Calculated properties

Crystal & Symmetry & System & Theory & Result \\
\hline
orthorhombic Pt$_3$Ni$_3$Ge$_4$ & Amm2 & - & r2SCAN+rVV10 & D(E) averaged from about 0.4 eV below to about 0.4 eV above E$_F$ 0.397 states/eV per atom \\
MgNb2Ir2 & P4/mbm & Ta substituting for Nb, 1 in 12 & HISS & D(E) averaged from about 0.4 eV below to about 0.4 eV above E$_F$ 0.386 states/eV per atom \\
TaWSSe3 & P3m1 & Sc substituting for W (next to 6 Se), 1 in 6 & MS-B86bl & D(E) averaged from about 0.4 eV below to about 0.4 eV above E$_F$ 0.461 states/eV per atom \\
NbMoSi & Pnma & neutral Si vacancy, 24-atom cell & PBEsol & D(E) averaged from about 0.4 eV below to about 0.4 eV above E$_F$ 0.680 states/eV per atom \\
MgFeCr4O8 & Imm2 & neutral Fe-on-Cr antisite (site 2 of 2), 28-atom cell & rMS-RPBEl & D(E) averaged from about 0.4 eV below to about 0.4 eV above E$_F$ 0.157 states/eV per atom; spin polarization around the Fermi energy -35.31 %; total magnetic moment per cell 6.936 Bohr magnetons; largest local spin magnetic moment μ$_{spin}$ 3.786 Bohr magnetons \\
tetragonal Nb$_3$B$_2$ & P4/mbm & $\mathrm{Sc_{Nb}}$ (6-fold site), substitution level 1/18 & r2SCAN & D(E) averaged from about 0.4 eV below to about 0.4 eV above E$_F$ 0.351 states/eV per atom \\
AlB2-type MgB$_2$ & - & $\mathrm{S_{B}}$, substitution level 1/48 & BEEF-vdW & D(E) averaged from about 0.4 eV below to about 0.4 eV above E$_F$ 0.208 states/eV per atom \\
orthorhombic TiMo$_2$NbSe$_8$ & Pmm2 & neutral $\mathrm{V_{Se}}$ (next to 2 Mo and 1 Ti), supercell of 24 atoms & PBEsol & D(E) averaged from about 0.4 eV below to about 0.4 eV above E$_F$ 0.509 states/eV per atom \\